r²SCAN gives a (101) slab of SrBa2BN3 (space group P4/mmm) (terminated by a half layer of Sr over Ba, from the bulk band edges) (remark: The ionisation energy lies outside the usual range, so it may be wrong) an ionization energy of 1.2 eV.